Calculated properties

Task: estimate the MACE-MPA-0 (machine-learned potential) result for monoclinic Ta2Nb4C3 (Cm).
Answer: heat of formation -0.56 eV atom⁻¹

Q: What does revPBE give for monoclinic MoTa2VO8 (Cm) (under biaxial strain of +0.5% in the (001) plane)?
A: The electronic density of states near the Fermi level (within about 0.4 eV) is 0.294 states/eV per atom, the spin polarisation near the Fermi level is -5.82 % and the largest atomic spin magnetic moment is 2.005 μ_B.

Q: What does DFT (PBE) give for ZrTiS4 (P-4m2)?
A: The mean atomic volume is 19.6 Å³ per atom.

Task: estimate the DFT (PBEsol) result for Mg5In3 (P3m1).
Answer: mass density 4.173 g cm⁻³, mean nearest-neighbour (NN) spacing 3.123 Å, lattice parameter a 3.257 Å, length of lattice vector c 20.18 Å and mean bond length between the Mg site and its 12 nearest neighbours 3.197 Å

Task: estimate the PET-OMat-S (machine-learned potential) result for RbGeBr3 (Pm-3m) (on the lattice of RbSnBr3).
Answer: longitudinal sound velocity v_l (polycrystalline) 2.499 km s⁻¹, isotropic aggregate V_S 1.534 km s⁻¹ and Debye characteristic temperature from elastic data 146.7 K

Q: What does DFT (PBE) give for rutile SnO2 (P4_2/mnm)?
A: The lowest zone-centre optic mode frequency (negative when imaginary) is 94.14 1/cm.

Task: estimate the PET-OMAD-S (machine-learned potential) result for monoclinic TaVSe5 (Pm) (remark: doubtful: it relaxed to a cell whose proportions differ from the given one's by over 8%).
Answer: lowest zone-centre optic mode frequency (negative when imaginary) 25.35 1/cm

Task: estimate the PET-OMAD-S (machine-learned potential) result for cubic Pt7Au (Fm-3m) (remark: without LO-TO splitting).
Answer: highest optical phonon frequency at Γ 198 1/cm

Q: What does MACE-MPA-0 (machine-learned potential) give for InGaN2 (Cm)?
A: The heat of formation is -0.21 eV atom⁻¹.

Task: estimate the MACE-MPA-0 (machine-learned potential) result for hexagonal Y2SSe2 (P-6m2) (remark: without LO-TO splitting).
Answer: highest optical phonon frequency at Γ 365 1/cm

Q: What does DFT (r2SCAN) give for a freestanding sheet of SnBi2Te4?
A: The electron affinity (EA) is 4.28 eV.

Task: estimate the PBE+D3(BJ) result for monoclinic InSb3STe2Se3 (Cm) (in the unit cell of BiSb3STe2Se3).
Answer: mean nearest-neighbour (NN) spacing 2.701 Å and mean bond length between the In site and its 5 nearest neighbours 2.823 Å

Q: What does DFT (PBEsol) give for rhombohedral Ge4Si3 (R3m) (under biaxial strain of -2.4% in the (0001) plane)?
A: The out-of-plane strain ε_⊥ for the (0001) orientation is 1.024 %.

Q: What does DFT (PBE) give for V3Mn (Cmmm) (-1.2% uniaxial strain along [001])?
A: The mean atomic volume is 12.6 Å³ per atom.

Q: What does DFT (PBEsol) give for AuInSe2 (P3m1)?
A: The heat of formation is -0.21 eV atom⁻¹.

Q: What does DFT (PBEsol) give for orthorhombic AgGaSe2 (Ama2)?
A: The mass density is 5.632 g cm⁻³, the mean nearest-neighbour (NN) spacing is 2.453 Å, the lattice parameter a is 8.313 Å, the unit cell dimension b is 8.328 Å, the length of lattice vector c is 11.43 Å and the mean bond length between the Se site and its 4 nearest neighbours is 2.527 Å.
In the lab, AgGaSe2 (I-42d) shows a density of 5.71 g/cm³ (single crystal).

Q: What does DFT (PBEsol) give for orthorhombic CuCoNi2Al4 (Pmmm) (uniaxial strain ∥ [010]: +2%, transverse dimensions constant)?
A: The mean nearest-neighbour (NN) spacing is 2.490 Å, the smallest first-neighbour distance of copper is 2.541 Å and the longest Cu–X distance (X = first-shell neighbor) is 2.541 Å.

Task: estimate the PET-OMat-S (machine-learned potential) result for orthorhombic ordered Hf0.75Ti0.25O2 (Immm).
Answer: mean atomic volume 12.2 Å³ per atom

Q: What does DFT (PBE) give for monoclinic CoAl (C2/m) (FM ordering)?
A: The total magnetic moment per atom is 0.15 μB per atom.

Q: What does revPBE give for rhombohedral Ta2MoCo9 (R3m) (under biaxial strain of +1.6% in the (0001) plane)?
A: The electronic density of states near the Fermi level (within about 0.4 eV) is 0.980 states/eV per atom.

Task: estimate the DFT (PBE) result for monoclinic GeSiN2O (P2_1).
Answer: smallest first-neighbour distance of oxygen 1.641 Å

Task: estimate the WC result for PbSiCSn (R3m) (at 3 GPa).
Answer: mean atomic volume 19.8 Å³ per atom

Task: estimate the SCAN result for trigonal InBN2 (P3m1).
Answer: harmonic average of the effective mass of holes over crystal directions 0.402 m_e

Task: estimate the DFT (PBE) result for tetragonal Fe (I4/mmm) (under uniaxial strain of -1.2% in the [001] direction).
Answer: total magnetic moment per atom 0.00 μB per atom
In the lab, Fe (bct, I4/mmm) shows a saturation moment per atom of 2.2 μB (40 K, 0.8 nm film on MgO(001), Au capped, polarised neutron reflection).